First-principles data

When a C atom (bonded to O and Co, and to 3 Co of the surface; one of 2 alike) of intact adsorbed CoCp(CO)2 on bare Co(0001) slab (coverage 1.19 per nm²) is calculated with RPBE ΔSCF on r²SCAN+rVV10 geometries (remark: its lab check passed, but had no case like this), the C 1s core-level binding energy (CLBE, Fermi-level reference, aligned to one measured peak) is 285.38 eV. We ran B3LYP-D4/C-PCM on the first TS of acid hydrolysis of the Si–O bond of SiF3–OSiH3 (SiO2 cluster model) with H3O⁺ in aqueous solution (2 further explicit waters, etchant at 1 mol/L, associative path; at this point: Si-O forms) (remark: the vibrations don't confirm a saddle) and found that its Si(central)–O(leaving) bond length is 1.589 Å, its d(Si–O) of the forming bond is 2.380 Å and its attack angle relative to the bond to the leaving group is 82 °. We ran r²SCAN on an O atom (bonded to 3 Ga and 1 Zn; 2.67 Å from the defect) at an O vacancy with one H 3.9 Å away (charge -1; as H on metal; the missing O was bonded to 1 Ga and 3 Zn; the metals nearest to the vacant site are Ga at 1.6 Å, Zn at 1.6 Å, Ga at 2.0 Å, Ga at 3.2 Å and Ga at 3.3 Å) in amorphous In-Ga-Zn-O (In:Ga:Zn = 1:3:2) (remark: not checked against measurements; a learned potential made the glass; it may ionize in a larger cell; metals trap two of the electrons, and in HSE06 such forms are almost never as stable as charge +1; without the cell's charged background, about 0.2 eV higher per unit of positive charge; with the core hole its sign may differ) and found that its initial-state O 1s core-level binding energy shift relative to the O average in the defect-free film is 0.61 eV and its ΔE_B(O 1s, initial state) with respect to the same site in the defect-free cell is -0.23 eV. When the band of the antisymmetric N-C stretch of CH2 bonded to C and N (mixed with the rock of CH3 bonded to C; 3 modes per cell) at the reacting site after the step O-H* + Hf(NEt2)4 → O-Hf(NEt2)3* + HNEt2 on α-cristobalite SiO2(101) with 4.9 single silanols per nm² (1.6 nm² cell) is calculated with r²SCAN+rVV10 (remark: the product may have lower forms), the average interatomic distance in the bonds that stretch is 1.462 Å, the Cartesian force constant of the bonded pair projected onto the bond axis is 17.8 eV/Å² and the weight of the assigned motion in the band is 58 %. When the gas-phase dissociation Hf(NMe2)3(OSiH3) → Hf(NMe2)2(OSiH3) + NMe2 is calculated with PBE0-D3(BJ)//ωB97X-D3(BJ) (remark: not checked against measurements), the dissociation energy at 0 K is 3.94 eV. We ran LAK with a full core hole on r²SCAN geometries on an O atom (neighbours Zn at 1.94 Å (which has 5 O), Zn at 1.94 Å (4 O), In at 2.15 Å (6 O), In at 2.28 Å (5 O)) in amorphous In-Ga-Zn-O (In:Ga:Zn = 2:1:3) (defect-free, quenched sample 4, 1 eV broadening, energy scale calibrated to ZnO's measured peak) (remark: such values missed their lab check; a learned potential made the glass) and found that its O K-edge absorption onset at a cross section of 0.25 Mb is 531.82 eV, its E_centroid (O K-edge XAS, 528–548 eV) is 538.52 eV, its energy of the 1st of 2 peaks in the oxygen K-edge X-ray absorption spectrum is 533.3 eV and its O K-edge XAS peak position (peak 2 of 2) is 537.4 eV. When the etch step (*N)3SiF + HF(g) + NH3(g) → (*N)2SiF2 + *NH + NH3(g) (HF breaking the Si-N back bond, with NH3 as the proton's relay) on β-Si3N4(10-10) with NH2 and NH coverages of 4.5 and 4.5 nm⁻² (1.32 nm² cell) is calculated with HSE06-D3(BJ)//r²SCAN+rVV10 with a CCSD(T) cluster correction (remark: not checked against measurements; a better way to the gas may need less), the desorption energy of the gas-phase product is 0.45 eV. We ran DD-PBE0 on HSE06 geometries on Si on B's site next to a vacancy of B in BN in F-43m (charge 0, spin 1, about Cs symmetry) and found that its sum of B atomic spin populations is -0.03 electrons, its sum of N atomic spin populations is 2.03 electrons and its sum of Si atomic spin populations is 0.00 electrons. When the recoil ejection of TiO4 from the surface of initially bare TiN(100), then modified (added O: 8.4 per nm²) (kick along the outward normal to the group TiO4 as a whole with ligands that it shared with its neighbours, which has 1 Ti-N and 4 O-Ti bonds to the surface and whose Ti lies 0.25 Å below the highest atom, 0.71 nm² cell at 0 K, one trajectory after a recoil of 29.64 eV) is calculated with r²SCAN molecular dynamics, the TiO4 height at 7.59 fs relative to its initial position is 0.520 Å, the TiO4 height at 16.56 fs relative to its initial position is 1.04 Å, the TiO4 height at 26.88 fs relative to its initial position is 1.54 Å, the TiO4 height at 39.61 fs relative to its initial position is 2.02 Å, the TiO4 height at 58.99 fs relative to its initial position is 2.55 Å and the TiO4 height at 81.07 fs relative to its initial position is 3.01 Å. We ran DD-RSH-CAM on Au at the Ti position in rhombohedral barium titanate in R3m and found that its full width at half maximum of the emission band at 300 K for electron capture at charge -1 is 0.90 eV. We ran GGA-PBEsol on a single Sb adatom on a MoSe2 monolayer (remark: the same calculation in r2SCAN+rVV10 missed its lab check on barriers; a closer site of lower spin may have been missed) and found that its E_d (hopping, easiest direction) is 0.066 eV. We ran PBEsol on HSE06 geometries on the Sc-N pair (Sc(Hf)–N(O)) in ferroelectric orthorhombic hafnium oxide (charge +1, spin 1/2, on the O site with 3 Hf at a mean 2.10 Å, about C1 symmetry, nucleus: Hf with 7 O at 2.09 to 2.29 Å, 3.08 Å from the atom with the most spin) (remark: the electron may be partly the host's own) and found that its site spin magnetisation (Voronoi-cell integration) is 0.011 electrons.